Computed values

Dy2Pt4Ga3 (R-3m) by r2SCAN -> ρ 12.53 g/cc, signed distance to the hull of all other phases (positive above) 71 meV/atom, DOS at the Fermi level 0.65 per eV per atom
Rb2NaLuF6 (Fm-3m) by r2SCAN -> ρ 4.77 g/cc, signed distance to the hull of all other phases (positive above) -16 meV/atom, cohesive energy of the solid 4.79 eV/atom
CaAl2P2 (R-3m, no. 166) by r2SCAN -> ρ 2.42 g/cc, signed distance to the hull of all other phases (positive above) 29 meV/atom, cohesive energy of the solid 4.09 eV/atom
Li2ZrP2 (P-3m1, no. 164) by r2SCAN+rVV10 -> ρ 3.28 g/cc, cohesive energy of the solid 4.35 eV/atom, DOS at the Fermi level 0.037 per eV per atom
TbFe2B2 (I4/mmm, no. 139) by r2SCAN -> ρ 8.09 g/cc, signed distance to the hull of all other phases (positive above) 37 meV/atom, DOS at the Fermi level 0.34 per eV per atom
Sr2IrAl (R3m, no. 160) by r2SCAN -> ρ 4.93 g/cc, signed distance to the hull of all other phases (positive above) 25 meV/atom, cohesive energy of the solid 4.07 eV/atom, DOS at the Fermi level 0.61 per eV per atom
K2Au (I4/mcm, no. 140) by r2SCAN -> ρ 3.76 g/cc, signed distance to the hull of all other phases (positive above) 37 meV/atom, cohesive energy of the solid 1.91 eV/atom, DOS at the Fermi level 0.42 per eV per atom
YIr2BeSi (I4mm, no. 107) by PBEsol -> ρ 11.03 g/cc, DOS at the Fermi level 0.44 per eV per atom
half-Heusler LiCdSb by r2SCAN -> ρ 5.49 g/cc, signed distance to the hull of all other phases (positive above) 81 meV/atom, cohesive energy of the solid 2.13 eV/atom
Hf2S (P63/mmc) by HSE06+D3 -> ρ 11.56 g/cc; vs experiment: density 11 g/cm³ (x-ray)
HgTaO3 (P-31m) by r2SCAN+D4 -> ρ 7.84 g/cc
LiLuPd2 (Fm-3m, no. 225) by PBEsol -> ρ 9.79 g/cc, DOS at the Fermi level 0.40 per eV per atom
Au3Tl2Bi (P3m1, no. 156) by PBE -> ρ 12.57 g/cc, signed distance to the hull of all other phases (positive above) 36 meV/atom, cohesive energy of the solid 2.63 eV/atom, DOS at the Fermi level 0.37 per eV per atom
Pd3Bi (Pmma, no. 51) by r2SCAN -> ρ 12.69 g/cc, cohesive energy of the solid 3.89 eV/atom, DOS at the Fermi level 0.431 per eV per atom
bismuth niobate (Cc, no. 9) by r2SCAN+rVV10 -> ρ 7.30 g/cc, cohesive energy of the solid 5.79 eV/atom; vs experiment: BiNbO4 (phase not stated): density 7.297 g/cm³ (from XRD lattice parameters)
BaAg2Te2 (Pnma) by r2SCAN -> ρ 6.65 g/cc, signed distance to the hull of all other phases (positive above) -21 meV/atom, cohesive energy of the solid 3.39 eV/atom
sodium antimony disulfide (R-3m, no. 166) by optB86b-vdW -> ρ 3.82 g/cc; vs experiment: NaSbS2 (β, NaCl type, high-temperature modification, Fm-3m): density 3.6 g/cm³ (X-ray density)
LiAgAl2 (P4/mmm, no. 123) by r2SCAN -> ρ 4.44 g/cc, signed distance to the hull of all other phases (positive above) 49 meV/atom, DOS at the Fermi level 0.30 per eV per atom
CsMnCrBr6 (F-43m) by r2SCAN+U+rVV10 -> ρ 4.24 g/cc, signed distance to the hull of all other phases (positive above) 162 meV/atom
CaSiO2(OH)2 (Fdd2, no. 43) by r2SCAN+rVV10 -> ρ 2.90 g/cc, cohesive energy of the solid 5.36 eV/atom; vs experiment: CaSiO2(OH)2 (1.1-nm tobermorite (normal), orthorhombic): density 2380 kg/m³ (pseudocell, typical data, X-ray density)
K2SiO3 (Cmcm) by r2SCAN+rVV10 -> ρ 2.63 g/cc, cohesive energy of the solid 5.09 eV/atom; vs experiment: K2SiO3 (phase not stated): density 2.27 g/cm³
orthorhombic CsAgCl2 by r2SCAN+rVV10 -> ρ 4.47 g/cc, signed distance to the hull of all other phases (positive above) -10 meV/atom, cohesive energy of the solid 3.16 eV/atom
zirconium dioxide (P-42_1m, no. 113) by r2SCAN -> ρ 6.15 g/cc, signed distance to the hull of all other phases (positive above) 70 meV/atom, cohesive energy of the solid 7.46 eV/atom; vs experiment: ZrO2 (P21/c): cohesive energy 7.59 eV per atom (atomization enthalpy at 298 K, from measured heats, thermochemical cycle); ZrO2 (phase not stated): density 5.7 g/cm³ (298 K)
AcRh3B2 (P6/mmm) by r2SCAN -> ρ 10.89 g/cc, signed distance to the hull of all other phases (positive above) 59 meV/atom, cohesive energy of the solid 6.00 eV/atom, DOS at the Fermi level 0.46 per eV per atom
willemite-II Si3N4 (I-43d) by r2SCAN -> ρ 3.48 g/cc, signed distance to the hull of all other phases (positive above) 100 meV/atom, cohesive energy of the solid 5.92 eV/atom; vs experiment: Si3N4 (hexagonal): cohesive energy 5.93 eV per atom (atomization energy from thermochemical data at 298 K); Si3N4 (phase not stated): density 3.1 g/cm³ (bulk)
zinc diphosphide (P4_32_12, no. 96) by r2SCAN -> ρ 4.03 g/cc, signed distance to the hull of all other phases (positive above) 180 meV/atom, cohesive energy of the solid 2.90 eV/atom; vs experiment: ZnP2 (phase not stated): density 3.51 g/cm³
BaBiO2Cl (Cmcm, no. 63) by r2SCAN -> ρ 6.22 g/cc, signed distance to the hull of all other phases (positive above) -58 meV/atom, cohesive energy of the solid 4.50 eV/atom
TaNiGe (Pnma, no. 62) by r2SCAN -> ρ 12.37 g/cc, signed distance to the hull of all other phases (positive above) -77 meV/atom, cohesive energy of the solid 5.95 eV/atom, DOS at the Fermi level 0.45 per eV per atom
Mo2Tc3Ag3Zn4 (P4/mmm, no. 123) by r2SCAN -> ρ 9.78 g/cc, cohesive energy of the solid 3.63 eV/atom, DOS at the Fermi level 0.543 per eV per atom
Lu3CuC4 (Immm, no. 71) by r2SCAN -> ρ 10.25 g/cc, signed distance to the hull of all other phases (positive above) 107 meV/atom, cohesive energy of the solid 6.26 eV/atom, DOS at the Fermi level 0.33 per eV per atom
ThH2I2 (P-3m1, no. 164) by r2SCAN+D4 -> ρ 7.07 g/cc, signed distance to the hull of all other phases (positive above) -112 meV/atom
(H3O)LiSO4 (R3, no. 146) by r2SCAN -> ρ 1.71 g/cc, cohesive energy of the solid 4.01 eV/atom